Calculated properties

At the HSE level, a Ge dangling bond (backed by three O) with added Cl near the interface of GeO2 on Ge(001) (3.6 Å into the amorphous GeO2 from interface 2) (remark: one site in one model; a nearby site is lower; a lower state of another sort isn't counted; the site was built around H, so may be tight; a lower structure may be missing; not checked against measurements) shows a passivation reaction energy (negative if exothermic) exchanging atoms with Cl2 molecules (Fermi level at mid-gap of Ge) of -2.06 eV and a passivation reaction energy (negative if exothermic) from HCl, releasing 1/2 H2 (Fermi level at mid-gap of Ge) of -1.08 eV.